formula; space group; system; method; work function [eV]
tetragonal Mo5Si3; I4/mcm; (211) face; r²SCAN; 4.6
Na4LiCu5O6F2; P21/m; (001) face; r²SCAN; 4.3
NaPa3P4; R-3m; (0001) face; r²SCAN; 2.0
Hf3Sn2C2; P-3m1; (0001) face; r²SCAN; 5.2
ZrRuTe; Pnma; (210) face; r²SCAN; 3.9
B20 PtGa; -; (201) face; r²SCAN; 4.8
La2SnO; Cmcm; (150) face; r²SCAN; 2.8
TiMnSi2; Pbam; (110) face; r²SCAN; 4.2
Sr2LaTe3; I4/mmm; (001) surface; r²SCAN; 2.4
Ti3TaN2; Cmcm; (011) surface; r²SCAN; 4.3
Ba2HfTaO6; Fm-3m; (111) face; r²SCAN; 3.3
Y5ZrN6; P63/mmc; (10-18) surface; r²SCAN; 3.1
Ti2VW; Fm-3m; (311) face; r²SCAN+rVV10; 3.7
Nb4C3; C2/c; (24-1) face; r²SCAN+rVV10; 3.8
YRuSi2; Cmcm; (010) surface; r²SCAN; 4.6
HoNiGe3; Cmmm; (111) face, NM calculation; r²SCAN; 4.0